ordered CaSnSe0.5S1.5 (I4/mmm, no. 139); MS2 (remark: doubtful: it includes the strain energy of another functional's geometry); alloy formation enthalpy from the P4/mmm parent compounds CaSnS2 and CaSnSe2: 0.902 meV atom⁻¹